Relaxed structures from a DFT study of Ru(EtCp) adsorbed on Ru(10-15) precovered with 11.8 O per nm²

They can include metastable forms and reference structures, such as a clean host or a free molecule. Learned potentials proposed many of the starting structures, and made any amorphous part.

A slab (C7H9O16Ru81), relaxed in rev-vdW-DF2 with the first 40 atoms held:
113
Lattice="12.5651 0 0 -1.1695 10.7792 0 0 0 27.5" pbc="T T F"
Ru 6.883 0.747 6
Ru 6.591 3.442 6
Ru 6.299 6.136 6
Ru 6.006 8.831 6
Ru 0.308 0.034 6.134
Ru 0.016 2.728 6.134
Ru -0.276 5.423 6.134
Ru -0.569 8.118 6.134
Ru 4.544 1.856 6.803
Ru 4.252 4.551 6.803
Ru 3.96 7.246 6.803
Ru 3.667 9.941 6.803
Ru 10.535 1.143 6.937
Ru 10.242 3.838 6.937
Ru 9.95 6.533 6.937
Ru 9.657 9.227 6.937
Ru 2.498 0.271 7.607
Ru 2.205 2.966 7.607
Ru 1.913 5.661 7.607
Ru 1.621 8.355 7.607
Ru 8.196 2.252 7.741
Ru 7.903 4.947 7.741
Ru 7.611 7.642 7.741
Ru 7.318 10.337 7.741
Ru 0.159 1.381 8.41
Ru -0.134 4.075 8.41
Ru -0.426 6.77 8.41
Ru -0.718 9.465 8.41
Ru 6.149 0.667 8.544
Ru 5.857 3.362 8.544
Ru 5.564 6.057 8.544
Ru 5.272 8.752 8.544
Ru 10.385 2.49 9.214
Ru 10.092 5.185 9.214
Ru 9.8 7.88 9.214
Ru 9.508 10.574 9.214
Ru 3.81 1.777 9.348
Ru 3.518 4.471 9.348
Ru 3.225 7.166 9.348
Ru 2.933 9.861 9.348
Ru 8.366 0.912 9.977
Ru 8.077 3.603 10.001
Ru 7.786 6.298 9.987
Ru 7.495 8.996 9.98
Ru 1.746 0.206 10.138
Ru 1.454 2.873 10.129
Ru 1.151 5.586 10.101
Ru 0.856 8.263 10.108
Ru 5.962 2.003 10.814
Ru 5.664 4.712 10.815
Ru 5.373 7.389 10.807
Ru 5.077 10.112 10.81
Ru 11.992 1.292 10.92
Ru 11.706 3.996 10.931
Ru 11.406 6.691 10.931
Ru 11.098 9.386 10.959
Ru 3.998 0.437 11.642
Ru 3.666 3.124 11.623
Ru 3.089 8.513 11.62
Ru 3.419 5.828 11.652
Ru 9.694 2.441 11.81
Ru 9.399 5.099 11.813
Ru 9.086 7.832 11.801
Ru 8.815 10.471 11.804
Ru 1.29 4.281 12.391
Ru 1.002 6.913 12.397
Ru 6.688 8.913 12.406
Ru 0.712 9.558 12.382
Ru 1.554 1.548 12.476
Ru 7.264 3.518 12.473
Ru 7.501 0.814 12.568
Ru 6.902 6.211 12.562
O 9.395 1.02 13.191
Ru 11.918 2.785 13.212
O 9.017 3.711 13.244
O 8.768 6.421 13.183
Ru 11.062 10.633 13.243
O 2.879 0.27 13.302
O 2.588 3.05 13.301
Ru 11.627 5.351 13.282
O 2.293 5.714 13.346
Ru 11.337 8.058 13.336
O 1.998 8.375 13.317
Ru 4.53 10.081 13.345
Ru 5.422 1.921 13.358
Ru 5.117 4.688 13.359
Ru 4.83 7.306 13.351
O 8.46 9.119 13.35
O 0.451 1.422 14.186
O 6.66 0.718 14.45
O 6.067 6.125 14.453
O 11.514 3.901 14.649
O 11.331 6.648 14.64
O 5.182 3.292 14.662
O 4.616 8.688 14.654
O 11.425 9.456 14.809
Ru 9.482 9.289 15.036
H 6.83 10.225 15.779
H 7.335 7.549 15.934
H 9.712 1.641 15.974
C 7.708 9.755 16.226
C 7.976 8.352 16.298
H 12.225 1.383 16.482
C 8.824 10.481 16.787
C 10.092 1.188 16.906
C 9.278 8.19 16.901
H 9.797 7.247 17.057
C 11.49 1.711 17.232
H 11.491 2.808 17.231
C 9.775 9.493 17.215
H 10.767 9.709 17.606
H 9.378 1.499 17.692
H 11.827 1.369 18.222

A slab (C7H9O16Ru81), relaxed in rev-vdW-DF2 with the first 40 atoms held:
113
Lattice="12.5651 0 0 -1.1695 10.7792 0 0 0 27.5" pbc="T T F"
Ru 6.883 0.747 6
Ru 6.591 3.442 6
Ru 6.299 6.136 6
Ru 6.006 8.831 6
Ru 0.308 0.034 6.134
Ru 0.016 2.728 6.134
Ru -0.276 5.423 6.134
Ru -0.569 8.118 6.134
Ru 4.544 1.856 6.803
Ru 4.252 4.551 6.803
Ru 3.96 7.246 6.803
Ru 3.667 9.941 6.803
Ru 10.535 1.143 6.937
Ru 10.242 3.838 6.937
Ru 9.95 6.533 6.937
Ru 9.657 9.227 6.937
Ru 2.498 0.271 7.607
Ru 2.205 2.966 7.607
Ru 1.913 5.661 7.607
Ru 1.621 8.355 7.607
Ru 8.196 2.252 7.741
Ru 7.903 4.947 7.741
Ru 7.611 7.642 7.741
Ru 7.318 10.337 7.741
Ru 0.159 1.381 8.41
Ru -0.134 4.075 8.41
Ru -0.426 6.77 8.41
Ru -0.718 9.465 8.41
Ru 6.149 0.667 8.544
Ru 5.857 3.362 8.544
Ru 5.564 6.057 8.544
Ru 5.272 8.752 8.544
Ru 10.385 2.49 9.214
Ru 10.092 5.185 9.214
Ru 9.8 7.88 9.214
Ru 9.508 10.574 9.214
Ru 3.81 1.777 9.348
Ru 3.518 4.471 9.348
Ru 3.225 7.166 9.348
Ru 2.933 9.861 9.348
Ru 8.359 0.918 9.982
Ru 8.069 3.603 9.998
Ru 7.78 6.289 9.989
Ru 7.492 8.994 9.967
Ru 1.743 0.205 10.12
Ru 1.461 2.874 10.127
Ru 1.151 5.582 10.086
Ru 0.864 8.263 10.107
Ru 5.99 2.013 10.82
Ru 5.691 4.705 10.825
Ru 5.366 7.38 10.802
Ru 5.072 10.116 10.802
Ru 11.983 1.301 10.919
Ru 11.682 3.991 10.914
Ru 11.4 6.695 10.936
Ru 11.104 9.393 10.961
Ru 3.563 3.107 11.548
Ru 3.985 0.441 11.648
Ru 3.093 8.511 11.636
Ru 3.399 5.813 11.685
Ru 9.678 2.448 11.805
Ru 9.378 5.093 11.812
Ru 9.098 7.837 11.789
Ru 8.832 10.467 11.796
Ru 1.274 4.257 12.314
Ru 1.522 1.613 12.434
Ru 1 6.92 12.397
Ru 6.707 8.912 12.385
Ru 0.708 9.55 12.375
Ru 7.537 0.787 12.561
Ru 7.196 3.509 12.642
Ru 6.929 6.244 12.558
O 9.413 1.017 13.181
Ru 11.941 2.792 13.201
O 9.043 3.714 13.234
O 8.781 6.433 13.178
Ru 11.064 10.653 13.25
O 2.829 0.34 13.271
Ru 11.626 5.353 13.272
Ru 4.815 7.318 13.332
Ru 11.335 8.062 13.335
O 2.003 8.376 13.334
O 8.47 9.112 13.345
Ru 4.517 10.065 13.322
O 2.257 5.616 13.356
Ru 5.437 1.817 13.474
O 3.982 3.158 13.505
Ru 5.116 4.788 13.483
O 0.506 1.432 14.182
O 6.699 0.68 14.424
O 6.101 6.171 14.432
O 6.317 3.412 14.46
O 11.335 6.651 14.634
O 4.601 8.689 14.634
O 11.624 3.92 14.654
O 11.441 9.458 14.803
Ru 9.496 9.278 15.031
H 6.761 10.005 15.761
H 9.456 1.581 15.871
H 7.506 7.399 15.991
C 7.68 9.636 16.217
C 8.076 8.266 16.325
H 11.973 1.558 16.431
C 8.722 10.477 16.747
C 9.857 1.19 16.823
C 9.391 8.242 16.924
H 11.106 2.933 17.124
H 9.993 7.355 17.108
C 11.196 1.84 17.158
C 9.767 9.597 17.192
H 9.102 1.46 17.586
H 10.734 9.917 17.573
H 11.542 1.554 18.163

A slab (C7H9O16Ru81), relaxed in rev-vdW-DF2 with the first 40 atoms held:
113
Lattice="12.5651 0 0 -1.1695 10.7792 0 0 0 27.5" pbc="T T F"
Ru 6.883 0.747 6
Ru 6.591 3.442 6
Ru 6.299 6.136 6
Ru 6.006 8.831 6
Ru 0.308 0.034 6.134
Ru 0.016 2.728 6.134
Ru -0.276 5.423 6.134
Ru -0.569 8.118 6.134
Ru 4.544 1.856 6.803
Ru 4.252 4.551 6.803
Ru 3.96 7.246 6.803
Ru 3.667 9.941 6.803
Ru 10.535 1.143 6.937
Ru 10.242 3.838 6.937
Ru 9.95 6.533 6.937
Ru 9.657 9.227 6.937
Ru 2.498 0.271 7.607
Ru 2.205 2.966 7.607
Ru 1.913 5.661 7.607
Ru 1.621 8.355 7.607
Ru 8.196 2.252 7.741
Ru 7.903 4.947 7.741
Ru 7.611 7.642 7.741
Ru 7.318 10.337 7.741
Ru 0.159 1.381 8.41
Ru -0.134 4.075 8.41
Ru -0.426 6.77 8.41
Ru -0.718 9.465 8.41
Ru 6.149 0.667 8.544
Ru 5.857 3.362 8.544
Ru 5.564 6.057 8.544
Ru 5.272 8.752 8.544
Ru 10.385 2.49 9.214
Ru 10.092 5.185 9.214
Ru 9.8 7.88 9.214
Ru 9.508 10.574 9.214
Ru 3.81 1.777 9.348
Ru 3.518 4.471 9.348
Ru 3.225 7.166 9.348
Ru 2.933 9.861 9.348
Ru 8.353 0.908 9.976
Ru 8.069 3.591 10.002
Ru 7.761 6.297 9.989
Ru 1.748 0.204 10.13
Ru 1.464 2.86 10.128
Ru 1.153 5.591 10.101
Ru 0.859 8.264 10.109
Ru 7.501 8.999 10.051
Ru 5.981 2.003 10.831
Ru 5.643 4.709 10.83
Ru 5.391 7.402 10.849
Ru 5.108 10.104 10.822
Ru 11.985 1.305 10.893
Ru 11.698 3.989 10.921
Ru 11.405 6.678 10.903
Ru 11.082 9.382 10.934
Ru 3.974 0.434 11.64
Ru 3.678 3.141 11.638
Ru 3.097 8.503 11.637
Ru 3.42 5.821 11.651
Ru 9.697 2.43 11.785
Ru 9.418 5.092 11.781
Ru 9.084 7.845 11.815
Ru 8.795 10.463 11.826
Ru 1.268 4.276 12.365
Ru 0.974 6.918 12.385
Ru 0.684 9.554 12.391
Ru 1.526 1.533 12.48
Ru 7.282 3.521 12.55
Ru 6.971 6.224 12.547
Ru 6.743 8.88 12.517
Ru 7.517 0.811 12.577
O 9.409 1.034 13.202
Ru 11.906 2.782 13.21
O 9.116 3.692 13.219
O 8.838 6.421 13.178
Ru 10.991 10.638 13.184
O 2.853 0.266 13.298
O 2.554 3.058 13.288
Ru 11.641 5.362 13.289
O 2.25 5.7 13.308
Ru 11.292 8.019 13.295
O 1.962 8.371 13.318
Ru 4.507 10.1 13.325
Ru 5.392 1.898 13.359
Ru 4.775 7.364 13.38
Ru 5.04 4.631 13.466
O 6.899 4.849 14.027
O 0.421 1.36 14.179
O 6.63 0.726 14.447
Ru 9.017 9.137 14.394
O 4.911 3.117 14.69
O 11.643 3.921 14.66
O 4.593 6.043 14.72
O 11.429 6.684 14.659
O 4.447 8.771 14.668
O 10.99 9.406 14.701
H 6.948 7.141 15.311
H 6.214 9.76 15.393
H 8.975 1.331 15.641
C 7.561 7.976 15.639
C 7.182 9.358 15.66
H 11.503 1.215 16.173
C 8.874 7.873 16.19
H 9.475 6.969 16.272
C 8.24 10.13 16.256
C 9.383 0.82 16.528
C 9.265 9.19 16.594
C 10.73 1.415 16.93
H 10.65 2.505 17.032
H 10.238 9.449 17.003
H 8.637 0.99 17.326
H 11.082 1.01 17.89

A slab (C7H9O16Ru81), relaxed in rev-vdW-DF2 with the first 40 atoms held:
113
Lattice="12.5651 0 0 -1.1695 10.7792 0 0 0 27.5" pbc="T T F"
Ru 6.883 0.747 6
Ru 6.591 3.442 6
Ru 6.299 6.136 6
Ru 6.006 8.831 6
Ru 0.308 0.034 6.134
Ru 0.016 2.728 6.134
Ru -0.276 5.423 6.134
Ru -0.569 8.118 6.134
Ru 4.544 1.856 6.803
Ru 4.252 4.551 6.803
Ru 3.96 7.246 6.803
Ru 3.667 9.941 6.803
Ru 10.535 1.143 6.937
Ru 10.242 3.838 6.937
Ru 9.95 6.533 6.937
Ru 9.657 9.227 6.937
Ru 2.498 0.271 7.607
Ru 2.205 2.966 7.607
Ru 1.913 5.661 7.607
Ru 1.621 8.355 7.607
Ru 8.196 2.252 7.741
Ru 7.903 4.947 7.741
Ru 7.611 7.642 7.741
Ru 7.318 10.337 7.741
Ru 0.159 1.381 8.41
Ru -0.134 4.075 8.41
Ru -0.426 6.77 8.41
Ru -0.718 9.465 8.41
Ru 6.149 0.667 8.544
Ru 5.857 3.362 8.544
Ru 5.564 6.057 8.544
Ru 5.272 8.752 8.544
Ru 10.385 2.49 9.214
Ru 10.092 5.185 9.214
Ru 9.8 7.88 9.214
Ru 9.508 10.574 9.214
Ru 3.81 1.777 9.348
Ru 3.518 4.471 9.348
Ru 3.225 7.166 9.348
Ru 2.933 9.861 9.348
Ru 8.357 0.92 9.987
Ru 8.073 3.599 10.002
Ru 7.78 6.287 9.986
Ru 7.493 8.988 9.979
Ru 1.752 0.198 10.111
Ru 1.464 2.872 10.127
Ru 1.149 5.58 10.097
Ru 0.866 8.26 10.103
Ru 5.988 2.007 10.817
Ru 5.695 4.704 10.825
Ru 5.368 7.38 10.802
Ru 5.074 10.107 10.802
Ru 11.971 1.312 10.89
Ru 11.681 3.988 10.928
Ru 11.402 6.7 10.932
Ru 11.11 9.405 10.933
Ru 3.57 3.111 11.547
Ru 3.983 0.436 11.636
Ru 3.089 8.501 11.638
Ru 3.405 5.812 11.677
Ru 9.688 2.436 11.819
Ru 9.376 5.093 11.822
Ru 9.106 7.847 11.816
Ru 8.827 10.458 11.772
Ru 1.276 4.236 12.325
Ru 1.517 1.599 12.428
Ru 0.974 6.928 12.406
Ru 6.71 8.916 12.404
Ru 0.708 9.537 12.381
Ru 7.518 0.773 12.564
Ru 7.197 3.499 12.642
Ru 6.932 6.244 12.561
Ru 11.952 2.768 13.225
O 9.045 3.7 13.236
O 8.784 6.429 13.183
Ru 11.076 10.716 13.181
O 2.834 0.333 13.261
O 9.399 0.943 13.275
Ru 11.632 5.353 13.295
O 2.246 5.616 13.337
Ru 4.815 7.316 13.331
Ru 11.322 8.036 13.283
O 2.003 8.36 13.345
Ru 4.503 10.053 13.32
O 8.418 9.153 13.391
Ru 5.415 1.819 13.459
O 3.97 3.169 13.508
Ru 5.117 4.79 13.482
O 0.562 1.439 14.212
O 6.659 0.682 14.417
O 6.1 6.172 14.429
O 6.315 3.4 14.459
O 11.274 6.718 14.629
O 4.56 8.685 14.636
O 11.672 3.937 14.67
O 10.832 9.497 14.686
Ru 9.08 10.503 14.869
H 8.412 1.809 15.791
C 9.054 1.031 16.204
H 6.516 10.029 16.236
H 11.027 2.101 16.421
C 7.503 10.455 16.409
C 10.45 1.18 16.503
H -0.7 10.776 16.619
C 8.679 9.743 16.843
H 11.302 8.298 16.854
C 9.772 10.69 16.948
H 8.729 8.683 17.078
C 11.173 10.41 17.395
C 11.462 8.947 17.725
H -0.057 8.832 18.038
H 12.525 0.264 18.282
H 10.827 8.589 18.55

A slab (C7H9O16Ru81), relaxed in rev-vdW-DF2 with the first 40 atoms held:
113
Lattice="12.5651 0 0 -1.1695 10.7792 0 0 0 27.5" pbc="T T F"
Ru 6.883 0.747 6
Ru 6.591 3.442 6
Ru 6.299 6.136 6
Ru 6.006 8.831 6
Ru 0.308 0.034 6.134
Ru 0.016 2.728 6.134
Ru -0.276 5.423 6.134
Ru -0.569 8.118 6.134
Ru 4.544 1.856 6.803
Ru 4.252 4.551 6.803
Ru 3.96 7.246 6.803
Ru 3.667 9.941 6.803
Ru 10.535 1.143 6.937
Ru 10.242 3.838 6.937
Ru 9.95 6.533 6.937
Ru 9.657 9.227 6.937
Ru 2.498 0.271 7.607
Ru 2.205 2.966 7.607
Ru 1.913 5.661 7.607
Ru 1.621 8.355 7.607
Ru 8.196 2.252 7.741
Ru 7.903 4.947 7.741
Ru 7.611 7.642 7.741
Ru 7.318 10.337 7.741
Ru 0.159 1.381 8.41
Ru -0.134 4.075 8.41
Ru -0.426 6.77 8.41
Ru -0.718 9.465 8.41
Ru 6.149 0.667 8.544
Ru 5.857 3.362 8.544
Ru 5.564 6.057 8.544
Ru 5.272 8.752 8.544
Ru 10.385 2.49 9.214
Ru 10.092 5.185 9.214
Ru 9.8 7.88 9.214
Ru 9.508 10.574 9.214
Ru 3.81 1.777 9.348
Ru 3.518 4.471 9.348
Ru 3.225 7.166 9.348
Ru 2.933 9.861 9.348
Ru 8.344 0.91 9.988
Ru 8.079 3.598 9.998
Ru 7.753 6.288 10.006
Ru 7.473 8.996 10.008
Ru 1.746 0.208 10.117
Ru 1.477 2.87 10.134
Ru 1.153 5.578 10.102
Ru 0.853 8.258 10.097
Ru 5.994 2.002 10.811
Ru 5.696 4.708 10.815
Ru 5.382 7.395 10.811
Ru 5.092 10.107 10.831
Ru 11.986 1.301 10.912
Ru 11.685 3.99 10.923
Ru 11.394 6.691 10.917
Ru 11.112 9.392 10.942
Ru 3.978 0.432 11.613
Ru 3.355 5.803 11.612
Ru 3.068 8.513 11.602
Ru 3.632 3.102 11.676
Ru 9.68 2.421 11.81
Ru 9.379 5.107 11.794
Ru 9.11 7.808 11.781
Ru 8.821 10.498 11.797
Ru 1.271 4.228 12.332
Ru 0.958 6.937 12.408
Ru 0.707 9.555 12.377
Ru 1.523 1.597 12.466
Ru 7.516 0.785 12.606
Ru 7.228 3.532 12.604
Ru 6.895 6.229 12.605
Ru 6.622 8.857 12.603
O 9.387 1.014 13.216
Ru 11.939 2.784 13.211
O 9.062 3.722 13.215
O 8.759 6.402 13.175
O 8.475 9.103 13.18
Ru 11.075 10.635 13.233
O 2.86 0.303 13.262
Ru 5.059 4.541 13.321
Ru 11.623 5.346 13.273
O 2.232 5.641 13.3
Ru 4.665 7.333 13.258
Ru 11.342 8.044 13.281
O 2.013 8.374 13.335
Ru 5.403 2.007 13.408
Ru 4.487 10.055 13.37
O 3.662 3.014 13.721
O 0.484 1.411 14.203
O 6.523 0.729 14.43
O 6.332 3.475 14.467
O 11.175 6.665 14.599
O 10.936 9.411 14.647
O 11.586 3.929 14.651
O 4.779 6.003 14.717
O 4.613 8.632 14.779
Ru 6.291 7.4 15.084
H 9.119 8.226 15.224
H 8.589 5.6 15.649
C 8.316 7.826 15.834
C 8.038 6.439 16.068
C 7.348 8.602 16.543
H 7.278 9.688 16.543
C 6.905 6.367 16.934
H 3.766 6.902 17.091
H 6.397 5.449 17.221
C 6.46 7.697 17.249
H 4.926 9.072 17.735
C 4.145 7.081 18.107
C 5.289 8.095 18.091
H 4.461 6.117 18.53
H 3.315 7.455 18.722
H 5.66 8.264 19.119

A slab (C7H9O16Ru81), relaxed in rev-vdW-DF2 with the first 40 atoms held:
113
Lattice="12.5651 0 0 -1.1695 10.7792 0 0 0 27.5" pbc="T T F"
Ru 6.883 0.747 6
Ru 6.591 3.442 6
Ru 6.299 6.136 6
Ru 6.006 8.831 6
Ru 0.308 0.034 6.134
Ru 0.016 2.728 6.134
Ru -0.276 5.423 6.134
Ru -0.569 8.118 6.134
Ru 4.544 1.856 6.803
Ru 4.252 4.551 6.803
Ru 3.96 7.246 6.803
Ru 3.667 9.941 6.803
Ru 10.535 1.143 6.937
Ru 10.242 3.838 6.937
Ru 9.95 6.533 6.937
Ru 9.657 9.227 6.937
Ru 2.498 0.271 7.607
Ru 2.205 2.966 7.607
Ru 1.913 5.661 7.607
Ru 1.621 8.355 7.607
Ru 8.196 2.252 7.741
Ru 7.903 4.947 7.741
Ru 7.611 7.642 7.741
Ru 7.318 10.337 7.741
Ru 0.159 1.381 8.41
Ru -0.134 4.075 8.41
Ru -0.426 6.77 8.41
Ru -0.718 9.465 8.41
Ru 6.149 0.667 8.544
Ru 5.857 3.362 8.544
Ru 5.564 6.057 8.544
Ru 5.272 8.752 8.544
Ru 10.385 2.49 9.214
Ru 10.092 5.185 9.214
Ru 9.8 7.88 9.214
Ru 9.508 10.574 9.214
Ru 3.81 1.777 9.348
Ru 3.518 4.471 9.348
Ru 3.225 7.166 9.348
Ru 2.933 9.861 9.348
Ru 8.325 0.91 9.998
Ru 8.056 3.619 10.021
Ru 7.764 6.316 10.009
Ru 7.469 8.976 10.022
Ru 1.762 0.18 10.127
Ru 1.467 2.883 10.108
Ru 1.185 5.595 10.122
Ru 0.896 8.276 10.15
Ru 5.975 2.026 10.826
Ru 5.678 4.71 10.84
Ru 5.395 7.398 10.845
Ru 5.111 10.099 10.832
Ru 11.973 1.279 10.937
Ru 11.681 3.975 10.939
Ru 11.424 6.673 10.916
Ru 11.099 9.402 10.931
Ru 4.005 0.44 11.65
Ru 9.646 2.478 11.652
Ru 3.724 3.134 11.689
Ru 9.393 5.067 11.708
Ru 3.443 5.818 11.679
Ru 3.153 8.513 11.671
Ru 8.785 10.488 11.658
Ru 9.11 7.894 11.851
Ru 1.514 1.542 12.382
Ru 1.262 4.192 12.377
Ru 1.033 6.873 12.448
Ru 0.711 9.62 12.456
Ru 7.617 0.837 12.636
Ru 7.399 3.44 12.583
Ru 7.049 6.21 12.559
Ru 6.771 9.039 12.578
Ru 11.594 5.301 13.137
O 8.951 6.362 13.143
Ru 11.765 2.65 13.151
Ru 11.296 7.989 13.225
Ru 12.042 0 13.343
O 2.825 0.362 13.273
O 2.483 2.989 13.317
O 2.298 5.607 13.308
O 2.027 8.364 13.288
Ru 5.33 1.929 13.391
Ru 4.454 10.062 13.392
Ru 5.05 4.631 13.505
Ru 4.774 7.365 13.509
O 9.658 8.878 13.613
Ru 9.787 1.149 13.812
O 6.947 4.786 13.973
O 6.659 7.608 13.958
O 8.007 2.204 14.087
O 7.171 10.39 14.057
O -0.072 6.749 14.154
O -0.356 9.521 14.162
H 10.15 4.945 14.528
O 5.147 0.57 14.728
O 4.768 3.183 14.725
O 4.425 5.954 14.739
O 4.223 8.727 14.74
H 1.195 0.891 15.321
C 0.14 1.16 15.261
C 12.217 2.54 15.289
H 0.308 3.377 15.537
C 11.622 0.288 15.604
C 10.348 4.975 15.637
C 10.814 2.475 15.677
C 10.447 1.101 15.876
H 11.385 5.257 15.867
H 10.56 10.031 15.921
H 8.91 3.396 15.985
H 9.682 5.772 15.995
C 9.973 3.609 16.18
H 9.582 0.773 16.454
H 10.089 3.618 17.282

A slab (O16Ru80), relaxed in rev-vdW-DF2 with the first 40 atoms held:
96
Lattice="12.5651 0 0 -1.1695 10.7792 0 0 0 27.5" pbc="T T F"
Ru 6.883 0.747 6
Ru 6.591 3.442 6
Ru 6.299 6.136 6
Ru 6.006 8.831 6
Ru 0.308 0.034 6.134
Ru 0.016 2.728 6.134
Ru -0.276 5.423 6.134
Ru -0.569 8.118 6.134
Ru 4.544 1.856 6.803
Ru 4.252 4.551 6.803
Ru 3.96 7.246 6.803
Ru 3.667 9.941 6.803
Ru 10.535 1.143 6.937
Ru 10.242 3.838 6.937
Ru 9.95 6.533 6.937
Ru 9.657 9.227 6.937
Ru 2.498 0.271 7.607
Ru 2.205 2.966 7.607
Ru 1.913 5.661 7.607
Ru 1.621 8.355 7.607
Ru 8.196 2.252 7.741
Ru 7.903 4.947 7.741
Ru 7.611 7.642 7.741
Ru 7.318 10.337 7.741
Ru 0.159 1.381 8.41
Ru -0.134 4.075 8.41
Ru -0.426 6.77 8.41
Ru -0.718 9.465 8.41
Ru 6.149 0.667 8.544
Ru 5.857 3.362 8.544
Ru 5.564 6.057 8.544
Ru 5.272 8.752 8.544
Ru 10.385 2.49 9.214
Ru 10.092 5.185 9.214
Ru 9.8 7.88 9.214
Ru 9.508 10.574 9.214
Ru 3.81 1.777 9.348
Ru 3.518 4.471 9.348
Ru 3.225 7.166 9.348
Ru 2.933 9.861 9.348
Ru 8.359 0.907 9.97
Ru 8.076 3.601 10.006
Ru 7.782 6.297 9.982
Ru 7.496 8.994 10.003
Ru 1.748 0.206 10.129
Ru 1.453 2.869 10.131
Ru 1.15 5.591 10.103
Ru 0.855 8.261 10.105
Ru 5.963 2.002 10.815
Ru 5.663 4.707 10.814
Ru 5.377 7.395 10.81
Ru 5.082 10.107 10.815
Ru 11.988 1.3 10.907
Ru 11.701 3.994 10.937
Ru 11.401 6.69 10.914
Ru 11.117 9.391 10.94
Ru 3.997 0.438 11.642
Ru 3.661 3.121 11.614
Ru 3.415 5.83 11.647
Ru 3.087 8.509 11.613
Ru 9.697 2.424 11.813
Ru 9.389 5.11 11.817
Ru 9.098 7.801 11.818
Ru 8.822 10.49 11.811
Ru 1.284 4.288 12.385
Ru 0.973 6.917 12.412
Ru 0.711 9.581 12.386
Ru 1.534 1.524 12.49
Ru 7.258 3.513 12.482
Ru 6.676 8.906 12.476
Ru 7.509 0.815 12.586
Ru 6.899 6.202 12.574
O 9.411 1.02 13.207
Ru 11.916 2.784 13.227
O 9.02 3.708 13.228
O 8.759 6.403 13.204
O 8.438 9.092 13.229
Ru 11.061 10.617 13.23
O 2.894 0.279 13.313
O 2.575 3.046 13.283
Ru 11.625 5.362 13.29
O 2.286 5.722 13.34
Ru 11.344 8.041 13.293
O 1.988 8.38 13.304
Ru 5.418 1.914 13.357
Ru 5.105 4.683 13.354
Ru 4.824 7.303 13.355
Ru 4.53 10.075 13.352
O 0.436 1.414 14.207
O 6.648 0.719 14.446
O 6.048 6.109 14.447
O 11.543 3.925 14.647
O 11.233 6.672 14.622
O 4.592 8.682 14.649
O 5.177 3.288 14.652
O 10.975 9.42 14.655
